Compound & Space group & Theory & Remark & Result \\
\hline
TcCd$_{7}$As$_{16}$ & I222 & r2SCAN+rVV10 & - & highest magnetic moment on any atom 2.00 μB; μ$_{0M}$ 0.00 T; lowest energy among non-FM spin configurations, referenced to FM -4 meV per magnetic atom \\
MnSc$_{2}$Hf$_{2}$N$_{5}$ & C2/m & r2SCAN & - & highest magnetic moment on any atom 3.97 μB; μ$_{0M}$ 0.00 T; absolute value of the spin polarization at E$_{F}$ 0.00 %; lowest energy among non-FM spin configurations, referenced to FM -14 meV per magnetic atom \\
Ta$_{12}$VO$_{33}$ & C2 & r2SCAN & the magnetic order is undecided & highest magnetic moment on any atom 0.31 μB; μ$_{0M}$ 0.02 T; absolute value of the spin polarization at E$_{F}$ 57 %; lowest energy among non-FM spin configurations, referenced to FM 0.0 meV per magnetic atom \\
YNiWO$_{6}$ & Pna2$_{1}$ & r2SCAN+U & - & highest magnetic moment on any atom 1.07 μB; μ$_{0M}$ 0.11 T; lowest energy among non-FM spin configurations, referenced to FM 2 meV per magnetic atom \\
Y$_{7}$GeW$_{8}$O$_{32}$ & P1 & r2SCAN+U & - & highest magnetic moment on any atom 0.82 μB; μ$_{0M}$ 0.00 T; lowest energy among non-FM spin configurations, referenced to FM -6.5 meV per magnetic atom \\
Be4PaN4 & P4/nbm & r2SCAN & the magnetic order is undecided & highest magnetic moment on any atom 0.82 μB; μ$_{0M}$ 0.14 T; lowest energy among non-FM spin configurations, referenced to FM 1 meV per magnetic atom \\
CoB$_{2}$ (cobalt diboride) & Pmmn & r2SCAN & - & highest magnetic moment on any atom 0.85 μB; μ$_{0M}$ 0.45 T; absolute value of the spin polarization at E$_{F}$ 29 %; lowest energy among non-FM spin configurations, referenced to FM 31 meV per magnetic atom \\
RuO$_{2}$ (ruthenium dioxide) & I4$_{1}$/amd & r2SCAN & - & highest magnetic moment on any atom 0.78 μB; μ$_{0M}$ 0.00 T; absolute value of the spin polarization at E$_{F}$ 0.00 %; lowest energy among non-FM spin configurations, referenced to FM -43 meV per magnetic atom \\
Ni6PtGe & P4/mmm & r2SCAN & - & highest magnetic moment on any atom 0.73 μB; μ$_{0M}$ 0.43 T; absolute value of the spin polarization at E$_{F}$ 69 %; lowest energy among non-FM spin configurations, referenced to FM 18 meV per magnetic atom \\
Mg$_{24}$Zn$_{4}$PdV$_{3}$O$_{32}$ & I4/mmm & r2SCAN+U & the magnetic order is undecided & highest magnetic moment on any atom 2.23 μB; μ$_{0M}$ 0.06 T; absolute value of the spin polarization at E$_{F}$ 89 %; lowest energy among non-FM spin configurations, referenced to FM -25 meV per magnetic atom \\
MnAuCd & I4mm & r2SCAN & - & highest magnetic moment on any atom 4.28 μB; μ$_{0M}$ 0.97 T; absolute value of the spin polarization at E$_{F}$ 19 %; lowest energy among non-FM spin configurations, referenced to FM 47.6 meV per magnetic atom \\
LuMnVO$_{4}$ & P4$_{1}$22 & r2SCAN & - & highest magnetic moment on any atom 3.98 μB; μ$_{0M}$ 0.41 T; lowest energy among non-FM spin configurations, referenced to FM -41 meV per magnetic atom \\
V2MoO7 & P213 & r2SCAN+U & - & highest magnetic moment on any atom 1.39 μB; μ$_{0M}$ 0.14 T; lowest energy among non-FM spin configurations, referenced to FM 7 meV per magnetic atom \\
CaNb$_{3}$O$_{6}$ & Immm & r2SCAN & - & highest magnetic moment on any atom 0.18 μB; μ$_{0M}$ 0.00 T; lowest energy among non-FM spin configurations, referenced to FM -9 meV per magnetic atom \\
ScCoGa & Pnma & r2SCAN & - & highest magnetic moment on any atom 0.92 μB; μ$_{0M}$ 0.00 T; absolute value of the spin polarization at E$_{F}$ 0.00 %; lowest energy among non-FM spin configurations, referenced to FM -16 meV per magnetic atom \\
NiNb$_{7}$S$_{16}$ & P2/m & r2SCAN+rVV10 & the magnetic order is undecided & highest magnetic moment on any atom 0.38 μB; μ$_{0M}$ 0.00 T \\